DFT results

Mn2Ni [Pnma] by r²SCAN -> mean Bader charge (Mn) 0.37 e, mean Bader charge (Ni) -0.75 e
yttrium gold silicide YAu₄Si₂ [Cmmm, no. 65] by r²SCAN -> absorption of a small sphere in water (400 to 700 nm) 18 μm²/μm³, absorption of a small sphere in water (700 to 1350 nm) 5.8 μm²/μm³